{"compound": "NbAu3", "space_group": "P4/nmm", "method": "MACE-MPA-0 (machine-learned potential)", "remark": "doubtful: the cell is unstable against strain in DFT", "incompressibility [GPa]": 138}
{"compound": "Nb₄InSiC₂", "space_group": "P6̄m2", "method": "MACE-MPA-0 (machine-learned potential)", "incompressibility [GPa]": 166}
{"compound": "VNb₂TaC₄", "space_group": "Pmmm", "method": "PBEsol", "incompressibility [GPa]": 321}
{"compound": "Ag₂InGaGeO₆", "space_group": "C2", "method": "PBEsol", "incompressibility [GPa]": 108}